Calculated properties

Al3Cu4 [R-3] by r²SCAN => magnetic moment per atom 0.00 μB per atom
ScAl2Si2 [P-3m1] by r²SCAN => magnetic moment per atom 0.00 μB per atom
Nb3Bi2Rb2CsO12 [R-3m] by r²SCAN => magnetic moment per atom 0.00 μB per atom
AuGd15Ca8O32 [C2/m] by r²SCAN (remark: the magnetic order is undecided) => magnetic moment per atom 0.12 μB per atom
Ti2Zr2Al2Se4S7 [P-3m1] by vdW-DF3-opt2 => magnetic moment per atom 0.00 μB per atom
Sc2Ca2O5 [Cmcm] by r2SCAN+rVV10 => magnetic moment per atom 0.00 μB per atom
LiAuGa2O4 [P-3m1] by r²SCAN => magnetic moment per atom 0.00 μB per atom
Cu4CaO5 [Pmmn] by r2SCAN+U+rVV10 => magnetic moment per atom 0.00 μB per atom